First-principles data

Within PBE, a (101̄0)-oriented zirconium(III) nitride surface [P6₃/mmc] (5.5 Å thick film) (remark: doubtful: it includes the strain energy of another functional's geometry) is found to have an E_surf of 2.13 J m-2.

a (0001)-oriented 2H-metallic silver surface (4.7 Å thick film) was studied in LDA, where its E_surf equals 1.17 J m-2. Measurements on Ag (Fm-3m) find a mean surface energy of 1.14 J/m².

Within LDA, a (111)-oriented TiGa₃ surface [Pm3̄m] (11.4 Å thick film) (remark: doubtful: it includes the strain energy of another functional's geometry) is found to have an E_surf of 0.75 J m-2.

Within PBE, a (112̄0)-oriented theta-tantalum(III) nitride surface [P6̄m2] (10.3 Å thick film) is found to have an E_surf of 3.08 J m-2.

Within PBEsol, a (001)-oriented Ru₂Ni₂Cu surface [C2/m] (16.1 Å thick film) is found to have an E_surf of 3.52 J m-2.

a (100)-oriented zirconium(IV) oxide surface [P4₂/nmc] (5.4 Å thick film) was studied in PBEsol (remark: doubtful: it includes the strain energy of another functional's geometry), where its E_surf equals 1.77 J m-2. In the lab, ZrO2 (tetragonal, P42/nmc) shows a mean surface energy of 0.9 J/m² (powder, nanostructure, surface enthalpy, nanocrystalline, area from XRD crystallite size, oxide melt solution calorimetry).

Within r2SCAN, the (110) surface of Th [Fm-3m] (5.3 Å film) is found to have an E_surf of 1.33 J m-2.

Within vdW-DF-cx, the (100) surface of NaAs [P212121] (11.8 Å film) (remark: doubtful: it includes the strain energy of another functional's geometry) is found to have an E_surf of 0.61 J m-2.

Within r2SCAN, the (11-20) surface of CdZnSe2 [R3m] (4.1 Å film) is found to have an E_surf of 0.29 J m-2.

a (112̄0)-oriented aluminum(III) oxide surface [R3m] (7.6 Å thick film) was studied in PBEsol, where its E_surf equals 1.66 J m-2. Measurements on Al2O3 (phase not stated) find a mean surface energy of 0.905 J/m² (polycrystal).

a (010)-oriented RuNiGe₂ surface [Pmn2₁] (5.6 Å thick film) was studied in MS2 (remark: doubtful: it includes the strain energy of another functional's geometry), where its E_surf equals 2.64 J m-2.

Within MACE-MPA-0 (machine-learned potential), a (0001)-oriented W₃Mn surface [R3̄m] (4.5 Å thick film) is found to have an E_surf of 3.31 J m-2.

a (001)-oriented WMo₂ surface [Fmmm] (20.0 Å thick film) was studied in PW91, where its E_surf equals 2.92 J m-2.

a (010)-oriented ordered Zr₀.₅Ti₀.₅Si surface [P2₁/m] (7.4 Å thick film) was studied in PBEsol, where its E_surf equals 2.07 J m-2.

a (112̄0)-oriented CuGaPCl surface [R3m] (5.8 Å thick film) was studied in SevenNet-l3i5+D3(BJ) (machine-learned potential), where its E_surf equals 0.65 J m-2.

Within EAM (force field), a (110)-oriented palladium surface (9.8 Å thick film) is found to have an E_surf of 1.48 J m-2. As measured, Pd (fcc, Fm-3m) has a mean surface energy of 2.1 J/m².

Within PET-OMat-S (machine-learned potential), a (110)-oriented indium monoantimonide surface (9.1 Å thick film) is found to have an E_surf of 0.35 J m-2.

a (112̄0)-oriented ordered Cd₀.₅Zn₀.₅S surface [P3m1] (7.9 Å thick film) was studied in RPBE (remark: doubtful: it includes the strain energy of another functional's geometry), where its E_surf equals 0.24 J m-2.

Within PET-OMat-S (machine-learned potential), a (112̄0)-oriented ordered InAs₀.₅Sb₀.₅ surface [R3m] (6.7 Å thick film) is found to have an E_surf of 0.39 J m-2.

a (110)-oriented NbPt₂Al₃ surface [Pmc2₁] (7.4 Å thick film) was studied in PBE, where its E_surf equals 1.41 J m-2.

Within revPBE, a (100)-oriented TiWO₅ surface [Pmn2₁] (5.7 Å thick film) (remark: doubtful: it includes the strain energy of another functional's geometry) is found to have an E_surf of 0.50 J m-2.

a (010)-oriented ordered Sb₂Se₁.₅Te₁.₅ surface [C2/m] (6.2 Å thick film) was studied in rSCAN (remark: doubtful: it includes the strain energy of another functional's geometry), where its E_surf equals 0.42 J m-2.

a (001)-oriented AlCu surface [Pmmn] (5.2 Å thick film) was studied in EAM (force field), where its E_surf equals 1.20 J m-2.

a (112̄0)-oriented MgBe₂As₂ surface [P3̄m1] (11.3 Å thick film) was studied in LDA (remark: doubtful: it includes the strain energy of another functional's geometry), where its E_surf equals 0.89 J m-2.